Computed values

1T-HfS2 [P-3m1, No. 164]
functional: HSE06+D3
calculated minimum direct band gap: 2.66 eV
calculated E_g (with SOC): 1.57 eV
density: 6.32 g/cm3
energy above the lowest-energy combination of other phases: -80 meV per atom
observed: band gap 1.96 eV, density 6.03 g/cm³ (hexagonal, theoretical density)

CaCu4Al8 [I4/mmm], (101) surface
functional: r²SCAN
surface energy per unit area: 1.22 J/m^2